When the initial uptake of MoCl5 after the inhibitor p-toluidine (100 Pa; a full layer wherever it stays) on bare Mo(110) vs. a-SiO₂ (4.1 OH/nm²) (precursor at 10 Pa) is calculated with transition-state theory on optB88-vdW//r2SCAN+rVV10 (no better than guessing on published processes) (remark: r2SCAN+rVV10 missed its lab check on sticking probabilities; first steps on ideal surfaces, not a film's selectivity; one patch of a glass that a learned potential made; the slab has a lower form; this approach missed its lab check on selectivity; uptake on Mo(110) may be too high; uptake on SiO2 may be too low), the log10 of the Mo(110)/SiO₂ uptake rate ratio at 250 °C is 0.0, the log10 of the Mo(110)/SiO₂ uptake rate ratio at 400 °C is 0.4 and the log10 of the Mo(110)/SiO₂ uptake rate ratio at 550 °C is 0.2.
We ran PBE0-D3(BJ)//ωB97X-D3(BJ) on the gas-phase dissociative ionization e⁻ + TiH3(SH) → TiH3 + SH⁺ + 2 e⁻ (remark: not checked against measurements) and found that its thermochemical onset at 0 K is 13.56 eV.
When SF₆ on the bare RuAl(110) surface (coverage 1.00 per nm², intact) is calculated with r2SCAN+rVV10 (remark: this method missed its lab check; at best metastable, as a reacted form is lower in r2SCAN+rVV10), the adsorption energy (negative if bound) is -0.28 eV.
When solid C5H10Si (SMILES C#C[Si](C)(C)C) (molecular crystal, space group P21, 6 formula units per primitive cell) is calculated with r2SCAN+rVV10//rev-vdW-DF2 (remark: the same calculation in rev-vdW-DF2 missed its lab check on differences between like compounds; melting and decomposition are ignored), the decadic logarithm of the saturation pressure p_sat in Pa at -100 °C is -0.7, the decadic logarithm of the saturation pressure p_sat in Pa at -50 °C is 2.6, the decadic logarithm of the saturation pressure p_sat in Pa at 0 °C is 4.6, the decadic logarithm of the saturation pressure p_sat in Pa at 25 °C is 5.4 and the subl. temp. (VP = 1 mmHg) is 215 K.
When the reaction AlMe3 → C3H8Al* + H* (by C-H scission; AlMe3 = trimethylaluminium) at a full inhibitor layer of aniline (bound by aniline → C6H6N* + ½ H2; 1.9 per nm²) on clean Ru(0001) (1.57 nm² cell) is calculated with r2SCAN+rVV10 (remark: an unconfirmed saddle; other bonds change too), the Bader charge of the reacting C atom at the transition state is -0.48 e and the Bader charge of the reacting H atom at the transition state is -0.07 e.
When F_O in amorphous In-Zn oxide (In:Zn = 5:1) (at an O site originally bonded to In at 2.04 Å, In at 2.11 Å, In at 2.15 Å, Fermi level at the conduction band minimum, against ½F2 and ½O2) is calculated with HISS (remark: a learned potential made the glass; not checked against measurements; one site in one model), the energy required to form the defect in charge state +1 is -1.35 eV.
When the (1 0 2) surface plane of Rh₂Si [#62] (outer planes as cut: Si/Si2/Si/Rh at depths of 0.0/0.2/0.4/0.6 Å, axes: 5.5 × 3.9 × 7.4 Å) is calculated with r2SCAN+rVV10//rev-vdW-DF2 (remark: not checked against measurements), the E_vac − EF is 4.68 eV.
We ran r2SCAN+rVV10 on the reaction [C5H7O2]* + MoO2Cl2 → Cl* + [C5H7O2]MoO2Cl* at a full inhibitor layer of acetylacetone (enol) (bound by Hacac + OH* → C5H7O2* + H2O; 3.6 per nm²), less one molecule per cell, on amorphous Al2O3 with 7.2 OH per nm² (1.11 nm² cell) (remark: not checked against measurements; a surface atom is drawn up, over an unknown barrier; one patch of a glass that a learned potential made; the slab has a lower form) and found that its ΔE, separated reactants → adsorbed products is -0.36 eV.
We ran HSE06 ΔSCF on r2SCAN geometries on a Zn atom (neighbours O at 1.89, 1.89 and 1.91 Å; nearest metal Ga at 2.99 Å; 2.59 Å from the defect) at an O vacancy (charge +2; the missing O was bonded to 2 In and 1 Zn; nearest metals In at 2.2 Å, In at 2.4 Å, Zn at 2.6 Å, Zn at 3.7 Å and Zn at 3.7 Å) in amorphous InGaZnO4 of low density (5.53 g/cm³) (remark: not checked against measurements; a learned potential made the glass; without the cell's charged background, about 0.2 eV higher per unit of positive charge) and found that its Zn 2p XPS binding energy shift vs. the mean over Zn atoms in the defect-free film is 0.85 eV.
We ran HSE06 on In-site Mg with added H close to the a-HfO₂/a-In₃GaZn₂O₈ interface (3.2 Å into the amorphous In3GaZn2O8 from interface 1) (remark: one site in one model; not checked against measurements) and found that its passivation reaction energy at the midgap Fermi level of amorphous In₃GaZn₂O₈, chemical potential set by H₂ molecules (negative if exothermic) is -1.88 eV.
We ran rev-vdW-DF2 on SiH₃SiH* on Si-terminated NiSi₂(111) (remark: this method missed its lab check) and found that its E_f (vs. SiH₄(g), H₂(g)) is -0.50 eV.
When gaseous MgCp(NCO) (name: (cyclopentadienyl)(isocyanato)magnesium) is calculated with ωB97M-V//ωB97X-D3(BJ), the Mg 3s character of the excess-electron orbital in the relaxed anion is 66 %, the fraction of the relaxed anion's excess-electron orbital outside the occupied free-atom shells is 24 % and the r_rms of the extra electron's orbital in the relaxed anion is 2.5 Å.
When Mo on Si's site in CoSi2 [Fm-3m] (rich limits set by the pure elements or spontaneous vacancies, ignoring other compounds) is calculated with RPBE on r2SCAN geometries (remark: not checked against measurements), the dissolution energy of Mo from bulk Mo (Co-rich) is -0.01 eV and the dissolution energy of Mo from bulk Mo (Si-rich) is 0.61 eV.
When one H2O molecule in OSG (SiCOH) with two methyl groups per three Si atoms (modeled as Si₂₇C₁₈O₄₅H₅₄) is calculated with transition-state theory on rev-vdW-DF2 on r2SCAN+rVV10 geometries (remark: not checked against measurements; the glass is a bond-switching model; uncertain by an order of magnitude or more; a real film may be far more permeable; in some cells a lower path may be missing, or the top is approximate, as no saddle converged), the log10 P (P in mol m⁻¹ s⁻¹ Pa⁻¹, dilute gas, 200 °C, median of 5 cells) is -14.8 and the log10 P (P in mol m⁻¹ s⁻¹ Pa⁻¹, dilute gas, 400 °C, median of 5 cells) is -14.6.
We ran PBE0-D3(BJ)//ωB97X-D3(BJ) on the gas-phase dissociation Zr(OtBu)3 → Zr(OtBu)2 + OtBu (remark: not checked against measurements) and found that its bond dissociation energy (BDE) at 0 K is 5.17 eV.
When the (334) symmetric tilt boundary with tilt axis [11̄0] in C11b WSi₂ is calculated with r2SCAN (remark: not checked against measurements), the GB energy is 2.135 J/m² and the interfacial excess volume per unit area is 0.42 Å.
When a strontium-on-germanium substitution (Sr_Ge) in zinc-blende GeSi is calculated with DD-RSH-CAM (remark: not converged with the cell's size), the (0/-) level relative to the valence band maximum is 0.42 eV and the (0/-) level's depth below the conduction band minimum is 0.59 eV.
When the gas-phase reaction SiCl3(CH2CH2CH3) + Si(OH)(NH2)3 → Si(NH2)3(OSiCl2(CH2CH2CH3)) + HCl (second reactant: a molecular model of a silanol on nitride; surface modeled: silicon nitride) is calculated with ωB97X-D3(BJ), the entropy change from separated reactants to the transition state on the singlet potential energy surface at 298 K and 1 bar is -193.6 J/(mol K) and the zero-point energy of the singlet transition state relative to the separated reactants is -0.7 kJ/mol.
We ran r2SCAN on In-substituted AlN in the layered hexagonal phase, kept flat, with In at 33.3% cation-site occupancy (clamped to the wurtzite phase's (0001) plane at 0% biaxial strain, one quasi-random Al32In16N48 cell) (remark: not checked against measurements) and found that its relative energy (wurtzite film = 0) is 519.7 meV per formula unit.
When atomic Cl adsorbed on hydroxylated tetragonal SrTiO3(001), SrO-ended, with 3.3 OH that bridge two Sr and 3.3 lattice OH per nm² (coverage 0.83 per nm²) is calculated with r2SCAN+rVV10 (remark: the real surface's reconstruction is left out; the surface is metastable, as it has a lower form; a bond of the surface opens), the Q_Bader(adsorbate), net is -0.64 e, the change in vacuum level on adsorption is 0.70 eV and the absolute value of the Hirshfeld magnetic moment on the adsorbate is 0.26 μB.
We ran RPBE//r2SCAN+rVV10 on the reaction SiHCl3(g) → SiHCl2* + Cl* (dissociative adsorption) at two neighbouring top atoms (bare C and bare C) on otherwise H-passivated 4H-SiC(0001̄) (0.98 nm² cell) (remark: not checked against measurements) and found that its energy of adsorption before reaction, with negative values for bound states is 0.22 eV and its E_rxn (product vs. separated reactants) is -1.57 eV.
When further O atom added to Ir(211) with an existing O coverage of 7.7 atoms nm⁻² (1.82 nm² cell) is calculated with rev-vdW-DF2 (remark: this method missed its lab check on clean surfaces), the E_f (vs. H₂O(g), H₂(g)) is 1.07 eV.
We ran r2SCAN on N on O's site next to a vacancy of O in MgO [Fm-3m] (in its lowest form at each charge) (remark: not checked against measurements) and found that its relaxation volume in charge state -1 with the Fermi level at the valence band maximum is 6.9 Å³, its relaxation volume in charge state -1 with the Fermi level at the conduction band minimum is -2.9 Å³, its min. slope of formation energy vs. (001) biaxial tensile strain across orientational variants of the defect, q = -1, EF = VBM is -102 meV/%, its (dE_f/dε_∥)_max over orientations, (001) biaxial strain, tension positive, q = -1, EF = E_VBM is -93 meV/%, its minimum ∂E_form/∂ε over orientations, uniaxial tension along [110] with lateral relaxation, charge state -1, Fermi level at Ev is -48 meV/% and its maximum strain derivative of the defect formation energy over orientations, uniaxial tension along [110], charge state -1, Fermi level at the VBM is -41 meV/%.
When an O atom (in OH; bonded to H, and to Si of the surface; accepting an H bond from O) of reacted H2O2 (split into 2 × OH (on Si)) on OH/H-terminated Si(100)-(2×1) (one of each per dimer, all OH on the same side of the dimer row) (coverage 0.85 per nm²) is calculated with r2SCAN ΔSCF on r2SCAN+rVV10 geometries (remark: not checked against measurements; other products may be lower), the O 1s CLS vs. gaseous H₂O₂ (O site bonded to H and O) is -3.62 eV, the initial-state part of the O 1s shift (relative to O bonded to H and O in gaseous H2O2) is -1.26 eV and the final-state (screening) part of the O 1s shift (relative to O bonded to H and O in gaseous H2O2) is -2.36 eV.
We ran LC-ωPBE-D3(BJ)/SMD//B3LYP-D4 on Ge-F cleavage by H2O(l) in Ge(OH)₃-F (3 further explicit waters, in pure water, associative path) (remark: this method missed its lab check; the change with temperature is unreliable) and found that its log10 of the Eyring rate constant per bond (s⁻¹) in pure water at 80 °C is 5.3 and its log10 of the Eyring rate constant per bond (s⁻¹) in pure water at 160 °C is 5.1.
We ran optB88-vdW//rev-vdW-DF2 on the reaction of surface-bound MoO₂(NH₂)Cl₂ with one hydrogen adatom that leaves MoO₂(NH₂)Cl and HCl adsorbed on the Mo/N-terminated (001) face of beta-phase Mo₂N (remark: the same calculation in rev-vdW-DF2 missed its lab check; close to its periodic image, so may depend on the cell's size; only an estimate, as no saddle converged) and found that its transition-state energy relative to the separately adsorbed reactants is 1.68 eV.
We ran optB88-vdW//rev-vdW-DF2 on BH₂I* → BH₂* + I* on Cu(111) (remark: the same calculation in rev-vdW-DF2 missed its lab check; no saddle, as the path falls straight to the products; a reactant or product has no intact minimum) and found that its E_max(proposed path) − E(gas-phase reactant) is -1.30 eV.
When an unsupported 8-cation-layer (011) slab cleaved from ferroelectric o-HfO₂ (Pca21) (polar axis c, with 3 H2O taken up on each face per 37 Å² cell) is calculated with r2SCAN+rVV10 (remark: not checked against measurements), the normalised mid-film polar displacement δ/δ_bulk along the bulk displacement direction is 68 %, the in-plane cation–anion polar displacement magnitude δ∥ at the film center is 0.205 Å and the polar shift of the cation sublattice against the anion sublattice at the slab center, toward the positive face is 0.073 Å.
We ran TASK on r2SCAN+rVV10 geometries on a shorted capacitor of wurtzite Al0.67Sc0.33N (0001) between Al-ended IrAl(001) electrodes (8 cation planes thick, ordered alloy with zigzag chains of the rarer cation, CsCl-type IrAl strained to fit the film, abrupt single-domain model) (remark: the same calculation in r2SCAN+rVV10 missed its lab check; the electrode is strained by up to 5.7%; includes any change in the interface's bonding) and found that its ΔφBn on switching P from pointing toward the electrode to pointing away from it is -1.39 eV.
When H2O adsorbed on a full inhibitor layer of (dimethylamino)trimethylsilane (bound by SiMe3(NMe2) + H* → SiC3H9* + C2H7N; 2.7 per nm²) on amorphous WO₃ slab with a surface OH density of 4.1 per nm², modeling the native oxide on tungsten (1.46 nm² cell) is calculated with rev-vdW-DF2//r2SCAN+rVV10 (remark: r2SCAN+rVV10 missed its lab check on layers' densities and losses; one patch of a glass that a learned potential made), the energy of molecular adsorption, with negative values meaning bound is -0.34 eV.
We ran optB88-vdW//rev-vdW-DF2 on the reaction H2O* + Br* → HBr* + OH* on Si-terminated tetragonal MoSi2(112) (remark: the same calculation in rev-vdW-DF2 missed its lab check; a lower minimum lies just before the saddle; the top lies below the separated reactants or products) and found that its transition-state energy relative to the separately adsorbed reactants is 0.22 eV.
When anion fragmentation (SnF₂(OH)⁻ → SnF₂ + OH⁻, gas phase) is calculated with ωB97M-V//ωB97X-D3(BJ) (remark: not checked against measurements), the ΔE_diss(0 K) is 3.61 eV.